{"formula": "Sr2UN6", "sg": "P63/mmc", "case": "temperature: 300", "xc": "Boltzmann equation in PET-OMat, on a structure that the potential relaxed and DFT didn't", "mean width of the phonons, as a share of their frequency, at 300 K by the Boltzmann equation in a learned potential [%]": 23.6}